Calculated properties

Formula & Space group & Theory & Theoretical min. direct gap [eV] \\
\hline
C14 Cs2 O4 & P$\bar{1}$ & hybrid DFT (HSE06) & 0.17 \\